Computed values

VMn2As (space group Fm-3m), germanium-for-arsenic substitution (Ge_As), site fraction 1/8 by DFT (LDA) (remark: doubtful: it includes the strain energy of another functional's geometry) => substitution energy E_sub -0.30 eV
LiLa2AuO2Se2 (space group P-4m2), cadmium-for-lithium substitution (CdLi), site fraction 1/4 by DFT (r2SCAN) => substitution energy E_sub 2.88 eV
fergusonite LaNbO4 (space group C2/c), P substituting for O (site 2 of 2), 1 in 16 by BEEF-vdW (remark: doubtful: it includes the strain energy of another functional's geometry) => substitution energy E_sub 6.79 eV
In2PSb (space group Pm), lead-for-indium substitution (PbIn) (site 4 of 6), site fraction 1/12 by r²SCAN+rVV10 => substitution energy E_sub 1.27 eV
Hf6PdCu (space group C2/m), Ag substituting for Cu, 1 in 4 by r²SCAN+rVV10 => substitution energy E_sub 0.25 eV
chalcopyrite silver thiogallate (space group I-42d), tungsten-for-gallium substitution (WGa), site fraction 1/10 by DFT (LDA) (remark: doubtful: it includes the strain energy of another functional's geometry) => substitution energy E_sub 2.94 eV
La2Pd4InSi3 (space group P-4m2), platinum-for-palladium substitution (PtPd) (site 3 of 3), site fraction 1/16 by DFT (r2SCAN) => substitution energy E_sub -0.62 eV
NaAg2Cl3 (space group I4/mmm), Br substituting for Cl (next to 5 Ag and 1 Na), 1 in 15 by DFT-PBEsol => substitution energy E_sub 0.14 eV